Calculated properties

When TaAu (Cmme) (at 5 GPa) is calculated with HSE06, the volume is 17.2 Å³ per atom.

We ran PBEsol+D3(BJ) on Na4BaP2 (R-3m) and found that its volume is 23.5 Å³ per atom.

We ran PBEsol on Nb2Al (I4/mmm) (on the lattice of Nb2In) (remark: without LO-TO splitting) and found that its highest zone-center phonon frequency is 247 cm⁻¹.

We ran WC on PdInNiSn2 (P3m1) (on the lattice of PdAuNiSn2) and found that its density of states within about 0.2 eV of the Fermi level is 0.494 states/eV per atom.